DFT results

## tetragonal SrZnAsF (P4/nmm), lanthanum-for-strontium substitution
r²SCAN with HSE06 band edges results
remark: further charges may be stable
ε(+/0) − E_v: 1.49 eV
E_c − ε(+/0): 0.01 eV

## NaCl-type magnesium selenide, terbium-for-magnesium substitution
r²SCAN with HSE06 band edges results
remark: further charges may be stable; 4f levels left out
ε(+/0) − E_v: 2.64 eV
E_c − ε(+/0): 0.01 eV

## spinel Y2MgS4, nickel-for-magnesium substitution
r²SCAN with HSE06 band edges results
ε(+/0) − E_v: 0.52 eV
E_c − ε(+/0): 2.26 eV
ε(0/-) − E_v: 2.28 eV
E_c − ε(0/-): 0.50 eV

## tetragonal Ag2MgGeS4 (I-4), vacancy on the sulfur sublattice
r²SCAN with HSE06 band edges results
remark: further charges may be stable
ε(2+/0) − E_v: 0.73 eV
E_c − ε(2+/0): 1.69 eV

## monoclinic Ag2SiSe3 (P21/c), native silver interstitial
DFT-HSE06 results
ε(+/0) − E_v: 1.66 eV
E_c − ε(+/0): 0.02 eV

## rhombohedral LuBi(BO3)2 (R-3), hydrogen interstitial
r²SCAN with HSE06 band edges results
ε(+/-) − E_v: 3.04 eV
E_c − ε(+/-): 2.21 eV

## tetragonal copper selenophosphate (Cu3PSe4) (I-42m), vacancy on the copper sublattice, position 2a, x/a = 0, y/b = 0, z/c = 0
r²SCAN with HSE06 band edges results
ε(0/-) − E_v: 0.03 eV
E_c − ε(0/-): 0.92 eV

## orthorhombic MgCd3Te4 (Amm2), hydrogen interstitial
r²SCAN+rVV10 with HSE06 band edges results
ε(+/-) − E_v: 1.00 eV
E_c − ε(+/-): 0.92 eV